{"formula": "triclinic Li5Ti8O16", "sg": "No. 1", "xc": "r2SCAN, for the best-conducting or the mean polarisation", "remark": "above a zero of ε1 at 1.05 eV that is too damped to count", "lowest plasmon energy (best-conducting or mean polarization) [eV]": 10.34}
{"formula": "rhombohedral Y3N2", "sg": "No. 166", "xc": "r2SCAN+rVV10, for the best-conducting or the mean polarisation", "remark": "above a zero of ε1 at 0.54 eV that is too damped to count", "lowest plasmon energy (best-conducting or mean polarization) [eV]": 13.14}
{"formula": "trigonal Ba2Pd", "sg": "No. 164", "xc": "r2SCAN, for the best-conducting or the mean polarisation", "remark": "above a zero of ε1 at 1.53 eV that is too damped to count", "lowest plasmon energy (best-conducting or mean polarization) [eV]": 5.80}
{"formula": "cubic In6HfS8", "sg": "No. 225", "xc": "r2SCAN+rVV10, for the best-conducting or the mean polarisation", "lowest plasmon energy (best-conducting or mean polarization) [eV]": 1.69}
{"formula": "tetragonal PbCuOSe", "sg": "No. 139", "xc": "r2SCAN, for the best-conducting or the mean polarisation", "lowest plasmon energy (best-conducting or mean polarization) [eV]": 1.42}
{"formula": "orthorhombic Cu2In6O5Br5", "sg": "No. 63", "xc": "r2SCAN, for the best-conducting or the mean polarisation", "lowest plasmon energy (best-conducting or mean polarization) [eV]": 1.62}
{"formula": "trigonal TiW3Re2", "sg": "No. 164", "xc": "r2SCAN, for the best-conducting or the mean polarisation", "remark": "above a zero of ε1 at 0.59 eV that is too damped to count", "lowest plasmon energy (best-conducting or mean polarization) [eV]": 16.11}
{"formula": "Na6Zn5Mo11N22", "sg": "P3m1", "xc": "r2SCAN+rVV10, for the best-conducting or the mean polarisation", "lowest plasmon energy (best-conducting or mean polarization) [eV]": 0.96}
{"formula": "BaMg2Ag4", "sg": "I4/mmm", "xc": "r2SCAN, for the best-conducting or the mean polarisation", "lowest plasmon energy (best-conducting or mean polarization) [eV]": 7.67}
{"formula": "ScTiN2", "sg": "R-3m", "case": "wavelength: 633, thickness: 10", "xc": "r2SCAN, for the best-conducting or the mean polarisation", "lowest plasmon energy (best-conducting or mean polarization) [eV]": 1.98}
{"formula": "KSrNbWO6", "sg": "Pmmm", "xc": "r2SCAN, for the best-conducting or the mean polarisation", "lowest plasmon energy (best-conducting or mean polarization) [eV]": 2.41}
{"formula": "monoclinic Cd3Ni2InO6", "sg": "No. 12", "xc": "r2SCAN, for the best-conducting or the mean polarisation", "lowest plasmon energy (best-conducting or mean polarization) [eV]": 1.69}